β-silicon nitride, hydrogen-carbon pair (H_i–C_Si), net spin 1 μB at charge -2 and 0 μB at charge -3, in a metastable form at charge -3 by HSE06 (remark: it has rearranged away from the named sites; one charge is never the lowest (negative U); from an extrapolated curve; such barriers missed their lab check, and real ones can be far lower) => classical h⁺ capture barrier (CCD curve crossing, q_initial = -3) 1.78 eV
monoclinic hafnium dioxide [P2_1/c], bismuth dopant on a hafnium site (BiHf), net spin 0 μB at charge +1 and 1 μB at charge 0 by DD-r²SCAN (remark: one charge is never the lowest (negative U); the host also self-traps holes; such barriers missed their lab check, and real ones can be far lower) => classical h⁺ capture barrier (CCD curve crossing, q_initial = 0) 0.62 eV, Marcus barrier for valence-band hole capture by the 0 charge state 0.43 eV
diamond cubic Si [Fd-3m], interstitial Sc, net spin 1 μB at charge +2 and 2 μB at charge +1 by HSE06 (remark: the spin is unsure; from an extrapolated curve; such barriers missed their lab check, and real ones can be far lower) => classical electron capture barrier at charge +2 from the configuration coordinate diagram 1.38 eV, classical h⁺ capture barrier (CCD curve crossing, q_initial = +1) 1.20 eV